Simulation summary

chalcopyrite MgGeP₂ by r2SCAN meta-GGA -> bulk modulus 72 GPa
In2GaSb3 [I-4m2] by DFT (PBEsol) -> formation energy -0.07 eV/atom
cubic Hf₃N₄ [Fd-3m, no. 227], neutral Hf vacancy (6-fold site), 28-atom supercell by DFT (PBEsol) -> mean outward shift of the defect site's first shell of neighbours 0.211 Å, largest shift of a host atom 0.236 Å
Lu2TaNbO8 [I-4m2] by DFT (PBEsol) -> formation energy -3.14 eV/atom
(100) monoclinic ordered Si₀.₅Ge₀.₅O₂ surface [P2₁, no. 4], slab thickness = 13.0 Å by DFT (PBEsol) -> electron affinity 5.65 eV
AuAg [P-6m2], (11-20) surface, 8.7 Å film by EAM (force field) -> surface energy 1.12 J/m2
(001) tetragonal WSi₂ surface, slab thickness = 15.7 Å by DFT (PBE) -> calculated band gap 0.00 eV; vs observed: WSi2 (hexagonal, P6222): band gap = 0.4 eV (film, resistivity vs temperature)
(100) orthorhombic ordered CdSe₀.₅S₀.₅ surface [Pmn2₁, no. 31], slab thickness = 6.4 Å by revTPSS -> ionization energy 5.77 eV
Ga3AlN4 [Cmmm], C substituting for N (next to 1 Al and 5 Ga), 12.5% C by DFT (PBE) -> lattice constant a 6.009 Å, lattice constant b 8.502 Å, lattice constant c 3.001 Å, mean distance from the doped site to its 6 nearest neighbours 2.118 Å, change in volume per atom 1.639 %
hexagonal TaBiN₂S [P-6m2, no. 187] by AM05 (remark: doubtful: it includes the strain energy of another functional's geometry) -> formation energy -0.33 eV/atom
monoclinic WZnO₄, N substituting for O (2-fold site), 1 out of 16 by DFT (PBEsol) -> net spin moment of the cell 1 μB, largest spin moment on one atom 0.452 μB
orthorhombic ordered Hf₀.₂₅Ti₀.₇₅O₂ [Immm, no. 71] by TPSS -> volume 11.1 Å³/atom